Computed values

Calculations on sodium lanthanum double sulfate (space group P-1) with hybrid DFT (HSE06) yield a calculated smallest valence-to-conduction band separation at the same k-point of 7.62 eV.

With MPB, on r2SCAN+rVV10 with the gap of HSE06, we obtain for Al4Se3S (space group P63mc) a minimum waveguide pitch (two guides, λ = 1550 nm) of 1609 nm.

With hybrid DFT (HSE06), we obtain for Bi6TiO8(PO4)2 (space group C2) a calculated bandgap of 4.01 eV.

Calculations on the (01-1) face of ordered Cd0.5Zn1.5AuGaS4 (space group P1) with DFT (r2SCAN) yield an E_surf of 0.23 J m-2.

Calculations on LaPd2Ge2 (space group I4/mmm) with DFT (r2SCAN) yield a net magnetic moment μ of 0.00 μB per atom.

With DFT (r2SCAN), we obtain for the (210) face of VFe (space group Pm-3m) an E_surf of 2.71 J m-2.

With r2SCAN+U, we obtain for Cu4MnTe4 (space group C2/m) an enthalpy of formation of -0.15 eV atom⁻¹.

With DFT (r2SCAN), we obtain for FeIrO4 (space group I41md) a volumetric mass density of 8.38 g/cm³, an energy above the lowest-energy combination of other phases of 13 meV/atom and an E_coh per atom of 5.04 eV atom⁻¹.